Calculated properties

DFT (r2SCAN) gives Ga2FeHf6(10-10) surface (P-62m) (Hf termination above Ga) a vertical relaxation of surface hafnium (negative towards the centre of the slab) of -0.25 Å.

r2SCAN+rVV10 predicts that InCd2AgS4(010) surface (Cm) (InCd2AgS4 termination above InCd2AgS4, from the bulk band edges) has an electron affinity (EA) of 4.98 eV.

DFT (r2SCAN) gives In2F3(20-1) surface (C2/m) (F termination above In) a vertical relaxation of surface fluorine (negative towards the centre of the slab) of -0.15 Å.

DFT (r2SCAN) gives Ti7P4(20-1) surface (C2/m) (a half layer of Ti termination above P) a vertical relaxation of surface titanium (negative towards the centre of the slab) of -0.15 Å.

r2SCAN+rVV10 with HSE06 band edges predicts that a Ni-site vacancy in Ni3Cs2S4 (P63/mmc) (remark: further charges may be stable) has an unpaired electron count at charge +2 of 0.00, an unpaired electron count at charge 0 of 2, an unpaired electron count at charge -1 of 1 and an unpaired electron count at charge -2 of 0.00.

DFT (r2SCAN) predicts that Fe3LaBa2O9(01-11) surface (P-3m1) (Fe3O5 (out of Fe3O6) termination above Ba2LaO3 and, on the other side, O (out of Fe3O6) termination above Ba2LaO3) has an average of the principal surface stresses (mean of both faces, tension positive) of 0.2 N/m.

r2SCAN with HSE06 band edges predicts that a Ni dopant on a Sn site in SnMg2SiP4 (I-4) (at the allowed chemical potentials that minimize its formation energy) has a defect formation energy at the valence band maximum (q = +2) of 2.33 eV, a defect formation energy at the valence band maximum (q = +1) of 2.39 eV, a defect formation energy at the valence band maximum (q = 0) of 2.84 eV, a defect formation energy at the valence band maximum (q = -1) of 3.69 eV, a defect formation energy at the valence band maximum (q = -2) of 5.43 eV and a defect formation energy at the valence band maximum (q = -3) of 8.17 eV.

DFT (r2SCAN) predicts that Ti2CN(10-11) surface (R-3m) (a half layer of Ti termination above N) has a vacuum work function of 2.20 eV.

r2SCAN with HSE06 band edges gives S vacancy in Cu2ZnSiTeS3 (Cm) (site 2a at 0.86 0 0.71, in the growth that favours it most) (remark: further charges may be stable) a defect formation energy at mid-gap of 1.53 eV.

r2SCAN with HSE06 band edges predicts that a Si dopant on a B site in BeNa2B2O5 (C2/c) has a transition level ε(-/+) measured from the VBM of 4.67 eV and a transition level ε(-/+) measured down from the CBM of 2.09 eV.

DFT (r2SCAN) predicts that Cd2MgO3(310) surface (Cmc21) (O termination above MgCd2O2) has a vertical relaxation of surface oxygen (negative towards the centre of the slab) of -0.01 Å.

DFT (r2SCAN) predicts that Pt4BaAs6(110) surface (C2/c) (a half layer of Pt termination above Pt) has a vertical relaxation of surface platinum (negative towards the centre of the slab) of -0.39 Å.